NpSrRb₂O₄ (P2/m)
functional: DFT-r2SCAN
effective hole mass parallel to b: 4.0 m_e
effective hole mass 11° away from the [101̄] direction: 34 m_e

Pu₂PaRb₃S₆ (C2/m)
functional: r²SCAN+rVV10
net magnetic moment μ: 1.00 μB/atom

AcSm₂Cs₃Te₆ (C2/m)
functional: r²SCAN+rVV10 shifted to the HSE06 gap
remark: 4f levels left out
calculated absorption edge offset above Eg: 0.59 eV
optical absorption edge at 10 μm⁻¹ (direct transitions only): 2.83 eV
α_direct at λ = 589 nm: 0.00 per μm
ideal solar conversion efficiency of a 0.5 micron thick PV cell without phonon-assisted absorption: 7.0 %

C₇H₇BrO₂ (P2₁)
functional: r²SCAN+rVV10
mean C Bader volume: 8.6 Å^3
mean H Bader volume: 6.1 Å^3
mean O Bader volume: 16.7 Å^3
mean Br Bader volume: 35.3 Å^3

TiHf₂N₃ (I4/mmm)
functional: DFT-r2SCAN
average volume per atom: 11.0 Å3/atom

Pt₄RhBa₂Sb₃ (P4̄m2)
functional: DFT-r2SCAN
n(Sb 5s) per atom summed over filled states: 1.7
DOS-weighted average of E − EF over occupied Sb 5s states: -9.95 eV
n(Sb 5p) per atom summed over filled states: 3.6
DOS-weighted average of E − EF over occupied Sb 5p states: -3.77 eV

MoNiPt2 (Pmmm)
functional: DFT-r2SCAN
density of states at the Fermi energy including spin-orbit interaction: 0.74 per eV per atom

AgSeS (R3m)
functional: DFT-r2SCAN
mean Ag Bader volume: 18.5 Å^3
mean Se Bader volume: 26.3 Å^3
mean S Bader volume: 24.0 Å^3

FeMnTe₂ (P4̄m2)
functional: r²SCAN+rVV10
bulk modulus: 20 GPa

Sc₈Ge₃PSe₄ (R3̄m)
functional: DFT-r2SCAN
remark: metallic, and in good metals electrons carry most of the heat
ratio of bulk modulus to shear modulus: 1.49
longitudinal sound velocity: 5.83 km s⁻¹
transverse sound velocity: 3.47 km s⁻¹
Debye sound velocity vD: 3.84 km s⁻¹
θ_Debye: 418 K
theoretical minimum κL: 0.95 W m-1 K-1

Sn₄Ti₆Y (R3̄m)
functional: DFT-r2SCAN
worst-axis resistivity scaling figure of merit ρ0 × λ: 38.6 ×10⁻¹⁶ Ω m²
spin polarization of the current: -27 %

AlIrTi (P6₃/mmc)
functional: DFT-r2SCAN
plasma frequency: 5.02 eV
rms electron group velocity at EF: 5.58 ×10⁵ m/s
ρ0λ product: 11.7 ×10⁻¹⁶ Ω m²
minimum plasma energy ħω_p: 4.79 eV
ωp,max: 5.45 eV
resistivity × MFP along the best axis: 9.71 ×10⁻¹⁶ Ω m²

Sr10Mg5W2Mo3O30 (C2/m)
functional: DFT-r2SCAN
bulk modulus B: 143 GPa

Fe2TcBr8 (C2/m)
functional: DFT-HSE06
calculated direct band gap: 1.73 eV

Ti3VSe8 (R-3m)
functional: r²SCAN+rVV10
net magnetic moment μ: 0.00 μB/atom

TlCrSnCl6 (P312)
functional: r²SCAN+U+rVV10
net magnetic moment μ: 0.00 μB/atom

CuPd2Cl6 (C2/c)
functional: r²SCAN+U+rVV10
average volume per atom: 22.4 Å3/atom

PdIrNbTa (Pmmm)
functional: DFT-r2SCAN
interband contribution to ε2 at 0.5 eV: 42
interband contribution to ε2 at 0.75 eV: 31
interband contribution to ε2 at 1 eV: 26
interband contribution to ε2 at 1.25 eV: 26
interband contribution to ε2 at 1.5 eV: 27
interband contribution to ε2 at 2 eV: 36

Sn₂Pd₂Ca (P4/nmm)
functional: DFT-r2SCAN
density of states at the Fermi energy including spin-orbit interaction: 0.44 per eV per atom

Sr₃As₂ (P3̄m1)
functional: DFT-r2SCAN
electronic band gap at the r2SCAN level without SOC: 1.01 eV

Ca2AsN3 (Cmce)
functional: DFT-r2SCAN
electron band mass: 0.80 m_e

Sc2MgAu (P4/mmm)
functional: DFT-r2SCAN
interband contribution to ε2 at 3 eV: 8.6
interband contribution to ε2 at 5 eV: 8.0

Sr3AuSn3 (C2/m)
functional: DFT-r2SCAN
shear modulus μ: 27.2 GPa
E-modulus: 66.9 GPa
transverse contraction ratio: 0.23
ρ: 6.21 g/cm3
bulk modulus B: 40.3 GPa
Ranganathan–Ostoja-Starzewski anisotropy index: 0.22

C2H9N9O (P-1)
functional: DFT-HSE06
calculated direct band gap: 5.59 eV
calculated band gap with SOC: 5.55 eV

Fe3O4 (Imma)
functional: r²SCAN+U
n(Fe 3d) per atom summed over filled states: 5.9
barycentre of the filled part of the Fe 3d band referenced to the valence band edge Ev: -5.89 eV
n(O 2p) per atom summed over filled states: 5.2
barycentre of the filled part of the O 2p band referenced to the valence band edge Ev: -4.65 eV

ScPdTlCl₆ (P312)
functional: r²SCAN+rVV10 shifted to the HSE06 gap
refractive index at 589 nm (E ⊥ c): 2.04
refractive index along the c axis at 589 nm: 2.05

ordered Na₀.₈Li₀.₂Bi (P4/mmm)
functional: r²SCAN+rVV10
plasma frequency: 7.27 eV
rms electron group velocity at EF: 12.9 ×10⁵ m/s
ρ0λ product: 13.1 ×10⁻¹⁶ Ω m²
minimum plasma energy ħω_p: 2.42 eV
ωp,max: 8.73 eV
resistivity × MFP along the best axis: 9.40 ×10⁻¹⁶ Ω m²

TiThRa₂O₆ (Fm3̄m)
functional: DFT-r2SCAN
highest pure quadrupole resonance frequency of oxygen: 0.064 MHz

Ni2MnGa (I4/mmm)
functional: DFT-r2SCAN
DOS(EF): 0.35 per eV per atom

C₁₂H₂₄B₂F₈GdNa₅O₂₁ (R32)
functional: r²SCAN+rVV10
opposite-spin valence band edge below the VBM: 0.00 eV
CBM offset between the two spin channels: 0.48 eV

PtPd₃Sr₂Si₄ (P4̄m2)
functional: DFT-r2SCAN
lightness (L*): 84
a*: 0.00
CIE b*: 14
C* (CIELAB color): 14

Sr₄NaB₃N₆ (Im3̄m)
functional: DFT-r2SCAN
electron band mass: 0.40 m_e